First-principles data

With rev-vdW-DF2, we obtain for Ru(EtCp)(dmpd) adsorbed on Ru(0001) precovered with 3.8 NH per nm² (1.59 nm² cell, dmpd: 2,4-dimethylpentadienyl) a net Bader charge on the adsorbate of -0.09 e, a work function change on adsorption of -0.70 eV and a highest harmonic wavenumber of the adsorbate of 3139 cm-1.

With rev-vdW-DF2, we obtain for Mo(PF$_3$)$_5$ on the (110) surface of molybdenum precovered with 4.6 nitrogen atoms per nm² (simulation cell of 1.75 nm² in the surface plane) (remark: the layer rearranges into a higher form than its reference, and a lower one may exist; an adsorbed state may be short-lived; the search may have missed a lower arrangement of the layer) a net Bader charge on the adsorbate of -1.72 e, a work function change on adsorption of 0.44 eV and a highest harmonic wavenumber of the adsorbate of 858 cm-1.

Calculations on XeF$_2$ adsorbed on amorphous Al$_2$O$_3$ with 7.2 F per nm² (intact molecule, surface coverage 0.90 nm^-2) with r²SCAN+rVV10 (remark: one small patch, and a learned potential made the glass; the surface is metastable, as it has a lower form; at best metastable, as a reacted form is lower in r2SCAN+rVV10) yield a net Bader charge on the adsorbate of 0.01 e and a vacuum level shift on adsorption of -0.86 eV.

With rev-vdW-DF2, we obtain for CH$_3$CH$_2$CH$_2$* on Si-terminated t-MoSi$_2$(112) a net Bader charge on the adsorbate of -0.62 e, a work function change on adsorption (one adsorbate per 1.24 nm²) of -0.20 eV and a highest harmonic wavenumber of the adsorbate of 3000 cm-1.